the (V_O + H) complex near the interface of an amorphous Al2O3 layer on SnO(001) (SnO side of interface 1, d = 2.7 Å) was studied in HSE06+D3(BJ) (remark: one site in one model; this method missed its lab check), where its isotropic Sn-119 hyperfine coupling of the atom with the most spin (charge state 0) equals 523.2 MHz.